monolayer GeSe in the SnS structure, at +4% biaxial strain, in a form that is relaxed from a start with the two planes slid opposite ways, and the metals close together between the chalcogens, on the polar form's lattice by DFT (r2SCAN) (remark: not checked against measurements) → total energy with respect to the polar structure -23.29 meV per 4-atom cell